compound, symmetry, functional, result
K5BaH7, "Cmcm, No. 63", HSE06, calculated minimum direct band gap 3.94 eV; calculated SOC-corrected band gap 3.91 eV
Ba3ZrOs2O9, "P63/mmc, No. 194", r2SCAN, ⟨q_Bader⟩(Ba) 1.60 e; ⟨q_Bader⟩(Zr) 2.57 e; ⟨q_Bader⟩(Os) 1.90 e; ⟨q_Bader⟩(O) -1.24 e